| Compound | Space group | Case | Functional | Remark | Result |
|---|---|---|---|---|---|
| fourth intermediate in the aqueous oxidation of the Ge-Si bond of Ge(OH)3-SiH3 (a cluster model of SiGe) by H2O2 with F⁻ | - | 3 further explicit waters, etchant at 1 mol/L, its parts already together, multistep oxidation; at this point: with the bond broken and nothing in its place | B3LYP-D4/C-PCM | - | Ge-Si distance (bond to the leaving group) 5.672 Å |
| otherwise adsorbate-free GaP(110) | - | reaction H* + H* → H2(g) (recombinative desorption) at two top atoms that face each other across a trough (Ga-H and P-H), cell area 1.25 nm² | HSE06-D3(BJ)//r2SCAN+rVV10 | r2SCAN+rVV10 missed its lab check on barriers | activation barrier 0.85 eV |
| freestanding (001)-oriented ZrO2 thin film 6 cation layers thick, cut from the ferroelectric orthorhombic Pca2_1 phase | - | c-axis polarization, (1×2) surface cell, passivated with 2 OH⁻ at the positive polar face and 2 H⁺ at the negative polar face, 1 Ce on Zr sites in a 53 Å² cell, dopants mid-film | one-shot HSE06 on r2SCAN+rVV10 orbitals and geometries | not checked against measurements; sensitive to the arrangement of H; the k-mesh can miss a band edge | ionisation energy (polarization's positive face) 7.57 eV; ionisation energy (polarization's negative face) 6.44 eV; electron affinity (polarization's positive face) 2.81 eV; electron affinity (polarization's negative face) 1.68 eV; calculated band gap (counting any surface states) 4.8 eV |
| otherwise H-terminated Si(001)-(2×1) | - | reaction CH3* + H* → CH4(g) (recombinative desorption) at facing atoms of two dimer rows (Si-CH3 and Ge-H), cell area 2.36 nm² | HSE06-D3(BJ)//r2SCAN+rVV10 | its k-points omit Γ, so the gap may be too wide | calculated gap of the thin slab with its surface states (before the step) 2.41 eV; highest occupied level of the slab (before the step, relative to vacuum) -5.54 eV; lowest unoccupied level of the slab (before the step, relative to vacuum) -3.13 eV; calculated gap of the thin slab with its surface states (at the transition state) 1.46 eV; calculated gap of the thin slab with its surface states (after the step, with any gaseous product gone) 1.39 eV; highest occupied level of the slab (after the step, with any gaseous product gone, relative to vacuum) -5.30 eV |
| unsupported 6-cation-layer slab model of the rutile (P42/mnm) TiO2 (110) surface | - | 2×1 cell, bare, 2 Nd on Ti sites and 1 O vacancy per 38 Å² cell, dopants in the middle layers | r2SCAN+rVV10 | not checked against measurements | mean change on doping in the bond vectors of cation layer 1 (counted from the surface, mean of both faces) 0.02 Å; mean change on doping in the bond vectors of cation layer 2 (counted from the surface, mean of both faces) 0.09 Å; mean change on doping in the bond vectors of cation layer 3 (counted from the surface, mean of both faces) 0.80 Å |
| ZnTe:Na (F-43m, N_Na = 5.6×10²⁰ cm⁻³, 3.12% of Zn sites) | - | periodically repeated neutral impurity, at the pure host's r2SCAN+rVV10 lattice constants, SOC not included | LAK on r2SCAN geometries | not checked against measurements | Fermi level below the valence band edge (undoped host with as many holes in jellium) 0.161 eV |
| ordered Hf0.5Zr0.5O2 | Pc, #7 | Y_Hf–V_O center, -1 charge state, polar o-phase, Hf and Zr ordered on alternate (001) planes, O site with O–Hf = 2.12–2.24 Å (×2) and O–Zr = 2.15–2.26 Å (×2) | r2SCAN meta-GGA | such values missed their lab check | initial-state O 1s binding-energy shift from the perfect crystal (one atom 2.2 Å from the defect's centre) -0.16 eV; initial-state O 1s binding-energy shift from the perfect crystal (one atom 2.3 Å from the defect's centre) -0.29 eV; initial-state O 1s binding-energy shift from the perfect crystal (one atom 2.4 Å from the defect's centre) -0.31 eV; initial-state O 1s binding-energy shift from the perfect crystal (one atom 2.7 Å from the defect's centre, the lower in value of 2 sorts there) -0.46 eV; initial-state O 1s binding-energy shift from the perfect crystal (one atom 2.7 Å from the defect's centre, the higher in value of 2 sorts there) 0.01 eV; initial-state O 1s binding-energy shift from the perfect crystal (one atom 2.9 Å from the defect's centre) -0.42 eV |
| substitutional Mn on a Mo site at the tetragonal MoSi2(110)/β-Si3N4(0001) coincidence interface | - | 1 solute per 0.53 nm², 3:1 surface unit cell match, twist angle 29.9°, Si3N4 strain 3.1% and 2.8% | RPBE | not checked against measurements; an idealized interface, with no sites tried inside the Si3N4 | segregation energy from a substitutional site in bulk MoSi2 (negative if bound) (most stable site) -1.70 eV |
| amorphous indium gallium oxide with an atomic In:Ga ratio of 1:5 | - | O atom (of a hydroxyl; neighbours Ga at 2.02 Å (which has 5 O), In at 2.11 Å (5 O); H at 0.979 Å; 0.98 Å from the defect) at interstitial H (charge -1; as a hydroxyl; nearest metals Ga at 2.4 Å, Ga at 2.5 Å, In at 2.6 Å, Ga at 3.0 Å and Ga at 3.1 Å) | r2SCAN meta-GGA | such values missed their lab check; a learned potential made the glass; metals trap two of the electrons, and in HSE06 such forms are almost never as stable as charge +1 | quadrupole coupling C_Q of ¹⁷O 6.43 MHz; field-gradient asymmetry η 0.60 |
| otherwise H-terminated Si(001)-(2×1) | - | reaction AsHC(CH3)3* → AsH2* + CH2C(CH3)2(g) (β-hydride elimination; the group's β H atom goes to the As atom that bore the alkyl) at the two atoms of one dimer (Si-AsHC(CH3)3 and Si-H), 2.36 nm² supercell | transition-state theory on RPBE//r2SCAN+rVV10 | not checked against measurements; a lower path may exist; a spin crossing wasn't calculated; a structure isn't fully relaxed; its electronic state is in doubt; the saddle may be that of another motion | log10 of the rate constant of crossing the barrier in s⁻¹ (400 °C) 6.4; log10 of the rate constant of crossing the barrier in s⁻¹ (600 °C) 9.1; log10 of the rate constant of crossing the barrier in s⁻¹ (800 °C) 10.9; log10 of the rate constant of crossing the barrier in s⁻¹ (1000 °C) 12.0 |
| RhO(CH2CHCHCH2)* → Rh(CH2CHCHCH2)* + O* on Rh(100) | - | - | harmonic transition-state theory on rev-vdW-DF2 | this method missed its lab check on barriers | log10 of the forward rate constant in s⁻¹ (200 °C) 10.8; log10 of the forward rate constant in s⁻¹ (300 °C) 11.3; log10 of the forward rate constant in s⁻¹ (400 °C) 11.6; log10 of the backward rate constant in s⁻¹ (300 °C, per site at unit coverages) 10.4 |
| platinum | Fm-3m, #225 | point defect I_i, HI/H2 atmosphere at 1 bar per gas, in the absence of compound formation | r2SCAN+rVV10 on rescaled r2SCAN geometries | not checked against measurements; run without spin, though r2SCAN would give the crystal moments; the small cell strains the interstitial, raising its energy | log10 of the solubility in I atoms per host atom (100 °C) -107.4; log10 of the solubility in I atoms per host atom (400 °C) -61.6; log10 of the solubility in I atoms per host atom (800 °C) -40.3 |
| antiferrodistortive strontium titanate | - | point defect V_Ti, overall spin moment 1 μB when the defect charge is -1, 0 μB when it is -2, metastable arrangement when it is -1 | DD-r2SCAN | one charge is never the lowest (negative U); depends on the cell's size; may include a distortion of the host itself; such values missed their lab check | effective phonon energy (charge -1, along the -1/-2 configuration coordinate) 31 meV; relaxation energy (charge -2, from the geometry of charge -1) 1.73 eV; Huang Rhys factor (charge -2, from the geometry of charge -1) 42; effective phonon energy (charge -2, along the -1/-2 configuration coordinate) 36 meV; emission width at 0 K (electron capture at charge -1) 0.64 eV |
| wurtzite Al0.67Sc0.33N(0001) thin-film capacitor with its top and bottom Pd(001) electrodes shorted together | - | thickness 8 cation layers, zigzag-chain ordering of the minority cation, fcc-Pd strained to the film's in-plane lattice, single domain, abrupt interfaces, P pointing from the first layer to the last | r2SCAN+rVV10 | not checked against measurements; the electrode is strained by up to 6.7%; an electrode reconstructed | density of states at the Fermi level in cation plane 1 0.032 per eV per cation; density of states at the Fermi level in cation plane 2 0.0079 per eV per cation; density of states at the Fermi level in cation plane 3 0.00076 per eV per cation; density of states at the Fermi level in cation plane 4 0.00021 per eV per cation; density of states at the Fermi level in cation plane 5 0.00029 per eV per cation; density of states at the Fermi level in cation plane 6 0.0011 per eV per cation |
| SiO2 on (11-20) 4H-SiC | - | Si atom (bonded to 4 O at 1.58 to 1.62 Å; 3.8 Å from the defect's centre; 3.3 Å into the amorphous SiO2 from the other interface) at interstitial C (charge +2; 3.9 Å into the amorphous SiO2 from the interface) in a stack | PBEsol ΔSCF on HSE06 geometries | atoms' shifts narrowly missed their lab check; one small model of the interface; includes a wider rearrangement of the stack; not converged with the cell's size; the frozen core made Si's shifts 12% too large in test molecules; includes this model's interface dipole | core-level Si 2p binding-energy shift (relative to the mean line inside the 4H-SiC without the defect) 2.46 eV; initial-state part of the Si 2p shift (relative to the mean line inside the 4H-SiC without the defect) 1.01 eV; final-state (screening) part of the Si 2p shift (relative to the mean line inside the 4H-SiC without the defect) 1.45 eV |
| the reaction ScCp2Cl* + H* → ScCp2* + HCl* on Al/Sc-terminated Al3Sc(111) precovered with 10.3 H per nm² | - | 2.03 nm² cell | harmonic transition-state theory on optB88-vdW//rev-vdW-DF2 | the same calculation in rev-vdW-DF2 missed its lab check on clean surfaces' barriers; the saddle has no imaginary mode on a rigid slab; may be too fast, as any rise to the separated fragments isn't counted | log10 of the forward rate constant in s⁻¹ (200 °C, per site at unit coverages) -6.4; log10 of the forward rate constant in s⁻¹ (300 °C, per site at unit coverages) -3.0; log10 of the forward rate constant in s⁻¹ (400 °C, per site at unit coverages) -0.7 |
| β-phase Si3N4(0001) with surface group densities of 6.0 nm⁻² (NH2) and 6.0 nm⁻² (NH) | - | reaction N-H* + MnCp2 → N-Mn(C5H5)* + CpH (first ligand exchange), 1.50 nm² supercell | ωB97M-V//r2SCAN+rVV10 | not checked against measurements; a bond of the adsorbed molecule has already changed | adsorption energy before reaction (negative if bound) -0.87 eV |
| product-side complex along the gas-phase abstraction path from Ta(CH3O)5 + NH2 to Ta(CH3O)4(HCHO) + NH3 | - | S = 1/2 | ωB97M-V//ωB97X-D3(BJ) | not checked against measurements | enthalpy at 298 K relative to the separated reactants -130.7 kJ/mol |
| Ti–O bond cleavage in TiF3-OTi(OH)3 (a cluster model of TiO2) by H3PO4 in aqueous solution | - | 3 added explicit waters, c(etchant) = 1 mol/L, via initial addition of the new group to the metal | LC-ωPBE-D3(BJ)/SMD//B3LYP-D4 | this method missed its lab check; includes the metal's uptake of water; the metal may hold too few waters; forms with a further bridge, which can be much lower, were left out | Gibbs energy of the reactant complex relative to the separated reactants (25 °C) -34.7 kJ/mol; Gibbs energy of the first transition state relative to the separated reactants (Ti-O forms, 25 °C) -10.2 kJ/mol; Gibbs energy of the first intermediate relative to the separated reactants (with the bond whole and a new group other than water on the metal, 25 °C) -52.8 kJ/mol; Gibbs energy of the second transition state relative to the separated reactants (H transfer, 25 °C) -23.3 kJ/mol; Gibbs energy of the second intermediate relative to the separated reactants (with the bond whole and a new group other than water on the metal, 25 °C) -51.5 kJ/mol; Gibbs energy of the third transition state relative to the separated reactants (Ti-O breaks, 25 °C) -3.9 kJ/mol |
| bare Nb(110) | - | ordered monolayer of the amine C8H19N (R-NH2 → RNH2*, R = octyl), 3.72 molecules per nm², 2 per cell | r2SCAN+rVV10 on rev-vdW-DF2 geometries | this kind of calculation missed its lab check; such changes were mostly too negative | change in work function on coating -2.49 eV |
| amorphous gallium zinc oxide with an atomic Ga:Zn ratio of 1:5 | - | O atom (bonded to 4 Zn; 2.78 Å from the defect) at an O vacancy holding one H (charge -1; as H on metal; the missing O was bonded to 2 Ga and 1 Zn; nearest metals Ga at 1.4 Å, Ga at 1.6 Å, Zn at 1.7 Å, Zn at 3.2 Å and Zn at 3.3 Å) | r2SCAN meta-GGA | not checked against measurements; a learned potential made the glass; it may ionize in a larger cell; metals trap two of the electrons, and in HSE06 such forms are almost never as stable as charge +1; without the cell's charged background, about 0.2 eV higher per unit of positive charge; with the core hole its sign may differ | initial-state O 1s binding-energy shift (relative to its element's mean in the defect-free film) -0.28 eV; initial-state O 1s binding-energy shift (relative to the same atom without the defect) -0.04 eV |
| rutile (titanium dioxide) | - | point defect Tc_Ti, overall spin moment 1 μB when the defect charge is +2, 2 μB when it is +1 | HSE06 hybrid DFT | depends on the cell's size; such values missed their lab check | emission width at 0 K (electron capture at charge +2) 0.49 eV |
| CuI on the (101) face of Al/Cu-terminated θ-CuAl2 | - | - | detailed balance with unit sticking on RPBE//rev-vdW-DF2 | the same calculation in rev-vdW-DF2 missed its lab check on binding energies | log10 of the desorption rate constant in s⁻¹ (200 °C) -10.5; log10 of the desorption rate constant in s⁻¹ (300 °C) -5.9; log10 of the desorption rate constant in s⁻¹ (400 °C) -2.7 |
| h-boron nitride | - | C_B–Mg_B center, at the measured lattice, charge +1, spin 1/2, about C1 symmetry, nucleus: B with 3 N at 1.43 to 1.46 Å, 1.43 Å from the atom with the most spin | PBEsol on HSE06 geometries | - | isotropic ¹¹B hyperfine coupling a -4.24 MHz; axial ¹¹B hyperfine coupling b (A∥ = a + 2b) 4.35 MHz; quadrupole coupling eQVzz/h of ¹¹B 3.35 MHz; net spin on the atom (in its Voronoi cell) 0.012 electrons |
| A-type lanthanum oxide | - | point defect Fe_La, charge +2, spin 7/2, about Cs symmetry, nucleus: O with 5 La at 2.64 to 2.78 Å and 3 O at 2.66 to 3.02 Å, 3.28 Å from the atom with the most spin, mean of 2 alike | PBEsol on HSE06 geometries | not a gapped ground state in this method | isotropic ¹⁷O hyperfine coupling a -3.75 MHz; axial ¹⁷O hyperfine coupling b (A∥ = a + 2b) -12.5 MHz; quadrupole coupling eQVzz/h of ¹⁷O -9.84 MHz; net spin on the atom (in its Voronoi cell) 0.606 electrons |
| the gas-phase insertion WOF4 + SiF2 → WO(SiF3)F3 | - | - | ωB97X-D3(BJ) | - | reaction entropy at 298 K and 1 bar -153.9 J/(mol K); zero-point contribution to the reaction enthalpy 7.5 kJ/mol |
| amorphous indium zinc oxide with an atomic In:Zn ratio of 5:1 | - | O atom (bonded to 3 In; to 4 In without the defect; 3.20 Å from the defect) at an O vacancy with one H 2.3 Å away (charge -1; as H on metal; the missing O was bonded to 1 In and 2 Zn; the metals nearest to the vacant site are Zn at 1.5 Å, Zn at 1.6 Å, In at 1.8 Å, In at 3.0 Å and In at 3.7 Å) | r2SCAN meta-GGA | not checked against measurements; a learned potential made the glass; it may ionize in a larger cell; metals trap two of the electrons, and in HSE06 such forms are almost never as stable as charge +1; without the cell's charged background, about 0.2 eV higher per unit of positive charge; with the core hole its sign may differ | initial-state O 1s binding-energy shift (relative to its element's mean in the defect-free film) -0.42 eV; initial-state O 1s binding-energy shift (relative to the same atom without the defect) -0.28 eV |
| ZnSe:Na (F-43m, N_Na = 6.9×10²⁰ cm⁻³, 3.12% of Zn sites) | - | periodic charge-neutral doping, pristine r2SCAN lattice constants, SOC not included | LAK on r2SCAN geometries | not checked against measurements | shift of the valence band edge on doping (aligned at the host's cores) 0.076 eV; spectral weight kept by the valence band edge 93 %; share of the valence band edge on Na 0.1 %; shift of the conduction band edge on doping (aligned at the host's cores) 0.099 eV; spectral weight kept by the conduction band edge 96 %; share of the conduction band edge on Na 0.1 % |
| OH-terminated m-HfO2(-111) (terminal OH: 2.3 nm⁻², bridging OH: 2.3 nm⁻²) | - | N atom (in C16H41HfN4; bonded to 2 C and Hf; one of 3 alike) of reacted Hf(NEt2)4 (turned into C16H41HfN4 (with H from the slab, on O)), adsorbed at a surface density of 0.57 × 10¹⁴ per cm² | r2SCAN ΔSCF on r2SCAN+rVV10 geometries | its lab check passed, but had no case like this; other products may be lower | core-level N 1s binding energy (from the vacuum level of the adsorbate-free surface, calibrated to one measured line) 401.98 eV |
| reaction Si2H6* + Br* → SiH3SiH2* + HBr* on Si-terminated TaSi2(10-12) precovered with 7.9 Br per nm² | - | supercell area of 1.53 nm² | r2SCAN+rVV10//rev-vdW-DF2 | the same calculation in rev-vdW-DF2 missed its lab check on clean surfaces' barriers; the surface itself rearranges; it may split as it lands; the layer rearranges into a higher form than its reference, and a lower one may exist; an adsorbed state may be short-lived; the layer has a lower arrangement that the search missed; the barrier may be too high, as the path starts above the reactants' lowest state; may include a further rebuilding of the surface | activation barrier from the separately adsorbed reactants 1.93 eV |
| titanium aluminide | P4/mmm, #123 | He bound to the Al vacancy, He with 5 Ti + 7 Al neighbours and one Ti_Al antisite, incl. vacancy formation energy, μ_He from He gas, μ_Al from elemental Al | PBEsol on rescaled r2SCAN geometries | not checked against measurements; run without spin, though r2SCAN would give the crystal moments | solution energy (without zero-point energy) 4.07 eV; solution energy (with zero-point energy from r2SCAN) 4.14 eV |
| low quartz (silica) | - | C_Si–Na_i center, charge 0, spin 1/2, about C1 symmetry, nucleus: Si with 4 O at 1.61 to 1.62 Å, 2.9 Å from the atom with the most spin | HSE06 hybrid DFT | the isotropic part lacks core polarization | principal ²⁹Si hyperfine value (smallest in size) -46.3 MHz; principal ²⁹Si hyperfine value (middle in size) -46.4 MHz; principal ²⁹Si hyperfine value (largest in size) -57.4 MHz |